{"compound": "SrNF", "space_group": "P-3m1", "method": "rev-vdW-DF2", "E_f [eV/atom]": -2.24}
{"compound": "BaHoFe2O5", "space_group": "P4/mmm", "method": "PBEsol", "remark": "4f moments left out", "net magnetic moment μ [Bohr magnetons per atom]": 0.00}